Calculated properties

r²SCAN run on Ti2NbAl intermetallic in I4/mmm finished: atomic volume = 16.9 A^3/atom